Simulation summary

| Crystal | Symmetry | Theory | Result |
|---|---|---|---|
| BaAgPuTe3 | Cmcm | r²SCAN+rVV10 shifted to the HSE06 gap | refractive index at 589 nm for light polarized along a 2.85; refractive index for 589 nm light polarised parallel to the b-axis 2.89; index of refraction for c-polarized light (589 nm) 2.96 |
| CuCrHfS4 | P2/m | r²SCAN shifted to the HSE06 gap | refractive index at 589 nm for light polarized at 45° to a 3.18; refractive index (589 nm, 43° from c) 3.83; refractive index for 589 nm light polarised parallel to the b-axis 4.37 |
| Cs2PuI4Br2 | C2/m | r²SCAN+rVV10 shifted to the HSE06 gap | refractive index (589 nm, 27° from c) 1.91; refractive index at 589 nm for light polarized at 33° to a 2.18; refractive index for 589 nm light polarised parallel to the b-axis 2.56 |
| Rb5GeP3 | Pnma | r²SCAN+rVV10 shifted to the HSE06 gap | refractive index at 589 nm for light polarized along a 3.12; refractive index for 589 nm light polarised parallel to the b-axis 2.25; index of refraction for c-polarized light (589 nm) 3.17 |
| Hg2CdSeS2 | Cmc2_1 | r²SCAN+rVV10 shifted to the HSE06 gap | refractive index at 589 nm for light polarized along a 2.73; refractive index for 589 nm light polarised parallel to the b-axis 2.71; index of refraction for c-polarized light (589 nm) 2.74 |
| C14H19NO5 | P1 | r²SCAN+rVV10 shifted to the HSE06 gap | index of refraction at 35° to the b-axis for a wavelength of 589 nm 1.54; refractive index at 589 nm for light polarized at 31° to a 1.69; refractive index (589 nm, 46° from c) 1.76 |
| Li4PoO5 | P-1 | r²SCAN shifted to the HSE06 gap | index of refraction at 39° to the b-axis for a wavelength of 589 nm 2.01; refractive index (589 nm, 50° from c) 2.05; refractive index at 589 nm for light polarized at 36° to a 2.07 |
| MgS2O6·6H2O | P-1 | r²SCAN+rVV10 shifted to the HSE06 gap | refractive index (589 nm, 42° from c) 1.49; index of refraction at 39° to the b-axis for a wavelength of 589 nm 1.50; index of refraction at 51° to the b-axis for a wavelength of 589 nm 1.52 |
| DyErSe2Br2 | Pmm2 | r²SCAN+rVV10 shifted to the HSE06 gap | refractive index at 589 nm for light polarized along a 2.33; refractive index for 589 nm light polarised parallel to the b-axis 2.47; index of refraction for c-polarized light (589 nm) 2.22 |
| BiMo2F11 | Ibam | r²SCAN+U shifted to the HSE06 gap | refractive index at 589 nm for light polarized along a 1.75; refractive index for 589 nm light polarised parallel to the b-axis 1.77; index of refraction for c-polarized light (589 nm) 1.75 |
| AuPaCl6 | P-1 | r²SCAN+rVV10 shifted to the HSE06 gap | refractive index (589 nm, 39° from c) 1.95; index of refraction at 33° to the b-axis for a wavelength of 589 nm 1.98; refractive index (589 nm, 55° from c) 2.13 |
| C18H16O3 | P-1 | r²SCAN+rVV10 shifted to the HSE06 gap | refractive index at 589 nm for light polarized at 38° to a 1.61; index of refraction at 28° to the b-axis for a wavelength of 589 nm 1.90; refractive index n for 589 nm light polarised almost normal to the a–b plane 1.93 |
| Pr2ScRhO6 | P21/c | r²SCAN shifted to the HSE06 gap | refractive index n for 589 nm light polarised almost normal to the a–b plane 2.22; refractive index at 589 nm for light polarized at 5° to a 2.25; refractive index for 589 nm light polarised parallel to the b-axis 2.26 |
| Ca3PbS4 | Pmmm | r²SCAN shifted to the HSE06 gap + SOC | refractive index at 589 nm for light polarized along a 2.63; refractive index for 589 nm light polarised parallel to the b-axis 3.59; index of refraction for c-polarized light (589 nm) 2.64 |
| Cu2Mg11O13 | C2/m | r²SCAN shifted to the HSE06 gap | refractive index (589 nm, 38° from c) 1.71; refractive index at 589 nm for light polarized at 36° to a 1.79; refractive index for 589 nm light polarised parallel to the b-axis 2.05 |
| C8H7NdO9 | P-1 | r²SCAN+rVV10 shifted to the HSE06 gap | index of refraction at 53° to the b-axis for a wavelength of 589 nm 1.65; refractive index (589 nm, 31° from c) 1.68; n(589 nm) nearly ⊥ bc 1.77 |
| YScTeO6 | P-31c | r²SCAN shifted to the HSE06 gap | refractive index for 589 nm light polarised normal to the c axis 1.94; index of refraction for c-polarized light (589 nm) 1.86 |
| Os2NBr8 | P-1 | r²SCAN+rVV10 shifted to the HSE06 gap | refractive index at 589 nm for light polarized at 33° to a 1.33; index of refraction at 43° to the b-axis for a wavelength of 589 nm 1.91; index of refraction at 47° to the b-axis for a wavelength of 589 nm 2.51 |
| Rb2UF8 | Imm2 | r²SCAN shifted to the HSE06 gap + SOC | refractive index at 589 nm for light polarized along a 1.62; refractive index for 589 nm light polarised parallel to the b-axis 1.65; index of refraction for c-polarized light (589 nm) 1.60 |
| C8H6N4 | P-1 | r²SCAN+rVV10 shifted to the HSE06 gap | refractive index at 589 nm for light polarized at 41° to a 1.62; index of refraction at 46° to the b-axis for a wavelength of 589 nm 1.97; index of refraction at 45° to the b-axis for a wavelength of 589 nm 1.99 |
| KNaCmTaO5 | P4/nmm | r²SCAN shifted to the HSE06 gap | refractive index for 589 nm light polarised normal to the c axis 1.89; index of refraction for c-polarized light (589 nm) 1.88 |
| SrPb2(BO3)2 | P-3 | r²SCAN+rVV10 shifted to the HSE06 gap | refractive index for 589 nm light polarised normal to the c axis 1.92; index of refraction for c-polarized light (589 nm) 1.84 |
| K2Cr3Cl2F6 | P2_1/c | r²SCAN+U shifted to the HSE06 gap | refractive index (589 nm, 10° from c) 1.55; refractive index for 589 nm light polarised parallel to the b-axis 1.58; n(589 nm) nearly ⊥ bc 1.62 |
| LiBiO2 | Ibam | r²SCAN+rVV10 shifted to the HSE06 gap | refractive index at 589 nm for light polarized along a 2.30; refractive index for 589 nm light polarised parallel to the b-axis 2.24; index of refraction for c-polarized light (589 nm) 2.52 |
| RbLuMgSe3 | Cmcm | r²SCAN+rVV10 shifted to the HSE06 gap | refractive index at 589 nm for light polarized along a 2.37; refractive index for 589 nm light polarised parallel to the b-axis 2.24; index of refraction for c-polarized light (589 nm) 2.34 |
| AmIF | P4/nmm | r²SCAN+rVV10 shifted to the HSE06 gap | refractive index for 589 nm light polarised normal to the c axis 2.31; index of refraction for c-polarized light (589 nm) 2.19 |
| K2HgZnBr6 | R3 | r²SCAN+rVV10 shifted to the HSE06 gap | refractive index for 589 nm light polarised normal to the c axis 2.00; index of refraction for c-polarized light (589 nm) 1.79 |
| BaSb2Se4 | P2_1/c | r²SCAN+rVV10 shifted to the HSE06 gap | refractive index at 589 nm for light polarized at 23° to a 3.54; refractive index for 589 nm light polarised parallel to the b-axis 3.79; refractive index (589 nm, 65° from c) 4.85 |
| C4H4CdN6S4 | C2/c | r²SCAN+rVV10 shifted to the HSE06 gap | refractive index at 589 nm for light polarized at 33° to a 1.77; refractive index (589 nm, 36° from c) 2.10; refractive index for 589 nm light polarised parallel to the b-axis 2.33 |
| K3NaMg2Sn2 | Pm | r²SCAN shifted to the HSE06 gap | refractive index for 589 nm light polarised parallel to the b-axis 3.08; refractive index (589 nm, 28° from c) 3.49; refractive index at 589 nm for light polarized at 17° to a 2.83 |
| C13H13N3O3 | P-1 | r²SCAN+rVV10 shifted to the HSE06 gap | refractive index (589 nm, 41° from c) 1.57; index of refraction at 43° to the b-axis for a wavelength of 589 nm 2.19; refractive index at 589 nm for light polarized at 30° to a 3.29 |
| CsLaS2 | R-3m | r²SCAN+rVV10 shifted to the HSE06 gap | refractive index for 589 nm light polarised normal to the c axis 2.26; index of refraction for c-polarized light (589 nm) 2.17 |